r2SCAN on r2SCAN+rVV10 geometries predicts that intact adsorbed ZrCl4 on uncovered (110) face of tungsten (coverage 0.88 per nm²) (remark: partly dissociated, with a bond stretched by over 18%) has a Φ (with adsorbate) of 4.32 eV. r2SCAN on r2SCAN+rVV10 geometries gives reacted Br2 (split into 2 × Br (on Ta)) on bare cubic TaN(100), distorted (coverage 0.65 per nm²) (remark: the thin slab distorts; the surface is metastable, as it has a lower form; other products may be lower) a Φ (with adsorbate) of 4.15 eV.